Computed values

[PBEsol on HSE06 geometries] zinc-blende GaAs (F-43m), Mn on Ga's site, charge -1, spin 5/2, about Td symmetry, nucleus: As with 4 Ga at 2.45 to 2.46 Å, 10.13 Å from the atom with the most spin, mean of 12 alike (remark: the isotropic part lacks core polarization; in a test radical the isotropic part was over 25% off the all-electron value): isotropic ⁷⁵As hyperfine coupling a = 1.62 MHz, axial ⁷⁵As hyperfine coupling b (A∥ = a + 2b) = 0.13 MHz